Calculated properties

zinc cadmium oxide Zn₂CdO₃ [Cmc2₁, no. 36] by CHGNet 0.3.0 (machine-learned potential) => θD from the mean sound velocity 303.2 K
AlHgCdCuSe₄ [I4̄, no. 82] by MACE-MPA-0 (machine-learned potential) => θD from the mean sound velocity 196.9 K